DFT results

## MgBr2 (magnesium bromide) (I-42d, no. 122)
r2SCAN meta-GGA results
lowest optical phonon at the zone centre (negative if imaginary): 43.54 cm⁻¹
mean electronic relative permittivity: 2.677
long-wavelength refractive index (mean over directions): 1.636
birefringence (extraordinary less ordinary index): 0.013

## MgCd2SbClI2 (Pm, no. 6)
DFT (PBEsol) results
lowest optical phonon at the zone centre (negative if imaginary): 23.26 cm⁻¹

## 1T-titanium disulfide (P-3m1, no. 164), [11-20] axis strained uniaxially by +2%
HSE06+D3(BJ) results
theoretical smallest direct gap: 0.929 eV
energy relative to the unstrained cell: 3.553 meV/atom
uniaxial stress, positive in tension: 3.128 GPa

## AlGaS2 (Cm, no. 8)
HSE06+D3(BJ) results
bulk modulus: 35 GPa

## Ba2YZrO6 (C2/m, no. 12), (001) plane strained biaxially by +1.2%
GAM results
volume: 16.7 Å³/atom

## Ni5Ag (P4/mmm, no. 123)
r2SCAN meta-GGA results
lowest optical phonon at the zone centre (negative if imaginary): 85.18 cm⁻¹

## Li4BaP2 (R-3m, no. 166)
DFT (PBEsol) results
lowest optical phonon at the zone centre (negative if imaginary): 90.00 cm⁻¹
mean electronic relative permittivity: 8.560
mean lattice thermal conductivity at 300 K: 3.285 W/(m K)
lattice thermal conductivity across the c axis at 300 K: 3.604 W/(m K)
lattice thermal conductivity along the c axis at 300 K: 2.648 W/(m K)
mean lattice thermal conductivity at 300 K with a single isotope of each element: 3.328 W/(m K)

## HfAuZn2 (Fm-3m)
r2SCAN meta-GGA results
formation energy: -0.20 eV/atom

## Co2Sn3Pb (Fmm2, no. 42)
DFT (PBEsol) results
density of states within about 0.2 eV of the Fermi level: 0.548 states/eV per atom

## TaPt2Ag (I4/mmm, no. 139)
DFT (PBEsol) results
elastic Debye temperature: 306.7 K

## Cs3Au2I (Immm, no. 71)
r2SCAN meta-GGA results
volume: 52.1 Å³/atom

## MoGaO4 (I4_1md, no. 109)
DFT-LDA results
density of states within about 0.4 eV of the Fermi level: 0.353 states/eV per atom
spin polarisation near the Fermi level: 3.08 %
largest spin moment on one atom: 0.196 μB